Simulation summary

gas-phase reaction WO(OMe)4 → WO(OMe)3 + OMe
functional: a collision-limit estimate on CCSD(T)//PBE0-D3(BJ)
remark: not checked against measurements
log10 of the upper limit to the high-pressure-limit rate constant (s⁻¹) at 200 °C: -21.7
log10 of the upper limit to the high-pressure-limit rate constant (s⁻¹) at 300 °C: -14.5
log10 of the upper limit to the high-pressure-limit rate constant (s⁻¹) at 400 °C: -9.5

gas-phase reaction GaCl3(AsH3) → GaCl3 + AsH3
functional: a collision-limit estimate on CCSD(T)//PBE0-D3(BJ)
remark: not checked against measurements
log10 of the upper limit to the high-pressure-limit rate constant (s⁻¹) at 200 °C: 11.5
log10 of the upper limit to the high-pressure-limit rate constant (s⁻¹) at 300 °C: 12.5
log10 of the upper limit to the high-pressure-limit rate constant (s⁻¹) at 400 °C: 13.1

gas-phase reaction Bi(OH)3 → Bi(OH)2 + OH
functional: a collision-limit estimate on ωB97M-V//PBE0-D3(BJ)
remark: not checked against measurements
log10 of the upper limit to the high-pressure-limit rate constant (s⁻¹) at 200 °C: -17.7
log10 of the upper limit to the high-pressure-limit rate constant (s⁻¹) at 300 °C: -11.5
log10 of the upper limit to the high-pressure-limit rate constant (s⁻¹) at 400 °C: -7.1

gas-phase reaction InMe2(OCH2CF3) → InMe2 + OCH2CF3
functional: a collision-limit estimate on ωB97M-V//PBE0-D3(BJ)
remark: not checked against measurements
log10 of the upper limit to the high-pressure-limit rate constant (s⁻¹) at 200 °C: -20.2
log10 of the upper limit to the high-pressure-limit rate constant (s⁻¹) at 300 °C: -13.2
log10 of the upper limit to the high-pressure-limit rate constant (s⁻¹) at 400 °C: -8.2

gas-phase reaction GeCpMe3 → GeCpMe2 + Me
functional: a collision-limit estimate on ωB97M(2)//PBE0-D3(BJ)
remark: not checked against measurements
log10 of the upper limit to the high-pressure-limit rate constant (s⁻¹) at 200 °C: -18.7
log10 of the upper limit to the high-pressure-limit rate constant (s⁻¹) at 300 °C: -12.2
log10 of the upper limit to the high-pressure-limit rate constant (s⁻¹) at 400 °C: -7.6

the gas-phase reaction YCp3(thf) → YCp3 + THF, thf: tetrahydrofuran
functional: a collision-limit estimate on r2SCAN-D4//PBE0-D3(BJ)
remark: not checked against measurements; at the collision or kT/h limit
log10 of the upper limit to the high-pressure-limit rate constant (s⁻¹) at 400 °C: 13.1

the gas-phase reaction SbMe2(iPr) → SbMe2 + iPr
functional: a collision-limit estimate on ωB97M(2)//PBE0-D3(BJ)
remark: not checked against measurements
log10 of the upper limit to the high-pressure-limit rate constant (s⁻¹) at 200 °C: -5.8
log10 of the upper limit to the high-pressure-limit rate constant (s⁻¹) at 300 °C: -1.3
log10 of the upper limit to the high-pressure-limit rate constant (s⁻¹) at 400 °C: 1.8

gas-phase reaction Co(dmp)2 → Co(dmp) + dmp, dmp: 3-dimethylaminopropyl
functional: a collision-limit estimate on PBE0-D3(BJ)
remark: not checked against measurements; a ground state's spin is unsure
log10 of the upper limit to the high-pressure-limit rate constant (s⁻¹) at 200 °C: -8.6
log10 of the upper limit to the high-pressure-limit rate constant (s⁻¹) at 300 °C: -3.1
log10 of the upper limit to the high-pressure-limit rate constant (s⁻¹) at 400 °C: 0.8

gas-phase reaction CdBr2 → CdBr + Br
functional: a collision-limit estimate on CCSD(T)//PBE0-D3(BJ)
remark: not checked against measurements
log10 of the upper limit to the high-pressure-limit rate constant (s⁻¹) at 200 °C: -19.5
log10 of the upper limit to the high-pressure-limit rate constant (s⁻¹) at 300 °C: -13.1
log10 of the upper limit to the high-pressure-limit rate constant (s⁻¹) at 400 °C: -8.6

gas-phase reaction B(NH2)2(NMe2) → B(NH2)2 + NMe2
functional: a collision-limit estimate on ωB97M(2)//PBE0-D3(BJ)
remark: not checked against measurements
log10 of the upper limit to the high-pressure-limit rate constant (s⁻¹) at 200 °C: -32.7
log10 of the upper limit to the high-pressure-limit rate constant (s⁻¹) at 300 °C: -23.7
log10 of the upper limit to the high-pressure-limit rate constant (s⁻¹) at 400 °C: -17.3

gas-phase reaction SnCl2(NH2)2 → SnCl2(NH2) + NH2
functional: a collision-limit estimate on PBE0-D3(BJ)
remark: not checked against measurements
log10 of the upper limit to the high-pressure-limit rate constant (s⁻¹) at 200 °C: -13.1
log10 of the upper limit to the high-pressure-limit rate constant (s⁻¹) at 300 °C: -7.7
log10 of the upper limit to the high-pressure-limit rate constant (s⁻¹) at 400 °C: -3.8

gas-phase reaction [AlCl2(OAc)]2 → 2 AlCl2(OAc)
functional: a collision-limit estimate on ωB97M(2)//PBE0-D3(BJ)
remark: not checked against measurements
log10 of the upper limit to the high-pressure-limit rate constant (s⁻¹) at 200 °C: 4.2
log10 of the upper limit to the high-pressure-limit rate constant (s⁻¹) at 300 °C: 6.9
log10 of the upper limit to the high-pressure-limit rate constant (s⁻¹) at 400 °C: 8.9

gas-phase reaction ZnH(SMe) → ZnH + SMe
functional: a collision-limit estimate on ωB97M(2)//PBE0-D3(BJ)
remark: not checked against measurements
log10 of the upper limit to the high-pressure-limit rate constant (s⁻¹) at 200 °C: -19.5
log10 of the upper limit to the high-pressure-limit rate constant (s⁻¹) at 300 °C: -13.1
log10 of the upper limit to the high-pressure-limit rate constant (s⁻¹) at 400 °C: -8.6

gas-phase reaction SeCl(NEt2) → SeCl + NEt2
functional: a collision-limit estimate on ωB97M-V//PBE0-D3(BJ)
remark: not checked against measurements
log10 of the upper limit to the high-pressure-limit rate constant (s⁻¹) at 200 °C: -5.7
log10 of the upper limit to the high-pressure-limit rate constant (s⁻¹) at 300 °C: -1.4
log10 of the upper limit to the high-pressure-limit rate constant (s⁻¹) at 400 °C: 1.6

gas-phase reaction GaF2(OH) → GaF(OH) + F
functional: a collision-limit estimate on CCSD(T)//PBE0-D3(BJ)
remark: not checked against measurements
log10 of the upper limit to the high-pressure-limit rate constant (s⁻¹) at 200 °C: -39.8
log10 of the upper limit to the high-pressure-limit rate constant (s⁻¹) at 300 °C: -29.9
log10 of the upper limit to the high-pressure-limit rate constant (s⁻¹) at 400 °C: -22.9

gas-phase reaction SiF(OMe)3 → Si(OMe)3 + F
functional: a collision-limit estimate on PBE0-D3(BJ)
remark: not checked against measurements
log10 of the upper limit to the high-pressure-limit rate constant (s⁻¹) at 200 °C: -55.0
log10 of the upper limit to the high-pressure-limit rate constant (s⁻¹) at 300 °C: -42.3
log10 of the upper limit to the high-pressure-limit rate constant (s⁻¹) at 400 °C: -33.4

gas-phase reaction BCl2(hfac) → BCl2 + hfac, hfac: hexafluoroacetylacetonato
functional: a collision-limit estimate on r2SCAN-D4//PBE0-D3(BJ)
remark: not checked against measurements
log10 of the upper limit to the high-pressure-limit rate constant (s⁻¹) at 200 °C: -35.3
log10 of the upper limit to the high-pressure-limit rate constant (s⁻¹) at 300 °C: -25.4
log10 of the upper limit to the high-pressure-limit rate constant (s⁻¹) at 400 °C: -18.5

gas-phase reaction ZnI2 → ZnI + I
functional: a collision-limit estimate on PBE0-D3(BJ)
remark: not checked against measurements
log10 of the upper limit to the high-pressure-limit rate constant (s⁻¹) at 200 °C: -16.6
log10 of the upper limit to the high-pressure-limit rate constant (s⁻¹) at 300 °C: -10.7
log10 of the upper limit to the high-pressure-limit rate constant (s⁻¹) at 400 °C: -6.6

gas-phase reaction TeCl(NEtMe) → TeCl + NEtMe
functional: a collision-limit estimate on ωB97M-V//PBE0-D3(BJ)
remark: not checked against measurements; spin-orbit coupling is treated only roughly
log10 of the upper limit to the high-pressure-limit rate constant (s⁻¹) at 200 °C: -1.9
log10 of the upper limit to the high-pressure-limit rate constant (s⁻¹) at 300 °C: 1.7
log10 of the upper limit to the high-pressure-limit rate constant (s⁻¹) at 400 °C: 4.2

gas-phase reaction Ge2H6 → GeH3 + GeH3
functional: a collision-limit estimate on PBE0-D3(BJ)
remark: not checked against measurements
log10 of the upper limit to the high-pressure-limit rate constant (s⁻¹) at 200 °C: -13.6
log10 of the upper limit to the high-pressure-limit rate constant (s⁻¹) at 300 °C: -8.2
log10 of the upper limit to the high-pressure-limit rate constant (s⁻¹) at 400 °C: -4.4

the gas-phase reaction ScCp2(OEt) → ScCp2 + OEt
functional: a collision-limit estimate on ωB97M(2)//PBE0-D3(BJ)
remark: not checked against measurements
log10 of the upper limit to the high-pressure-limit rate constant (s⁻¹) at 200 °C: -29.7
log10 of the upper limit to the high-pressure-limit rate constant (s⁻¹) at 300 °C: -21.0
log10 of the upper limit to the high-pressure-limit rate constant (s⁻¹) at 400 °C: -14.9

gas-phase reaction LuH3 → LuH2 + H
functional: a collision-limit estimate on ωB97M(2)//PBE0-D3(BJ)
remark: not checked against measurements
log10 of the upper limit to the high-pressure-limit rate constant (s⁻¹) at 200 °C: -16.2
log10 of the upper limit to the high-pressure-limit rate constant (s⁻¹) at 300 °C: -10.6
log10 of the upper limit to the high-pressure-limit rate constant (s⁻¹) at 400 °C: -6.6

the gas-phase reaction Ge(NiPr2)4 → Ge(NiPr2)3 + NiPr2
functional: a collision-limit estimate on ωB97M(2)//PBE0-D3(BJ)
remark: not checked against measurements
log10 of the upper limit to the high-pressure-limit rate constant (s⁻¹) at 200 °C: -3.7
log10 of the upper limit to the high-pressure-limit rate constant (s⁻¹) at 300 °C: 0.7
log10 of the upper limit to the high-pressure-limit rate constant (s⁻¹) at 400 °C: 3.7

gas-phase reaction [GaMe2(vinyl)]2 → 2 GaMe2(vinyl)
functional: a collision-limit estimate on ωB97M(2)//PBE0-D3(BJ)
remark: not checked against measurements; at the collision or kT/h limit
log10 of the upper limit to the high-pressure-limit rate constant (s⁻¹) at 200 °C: 13.0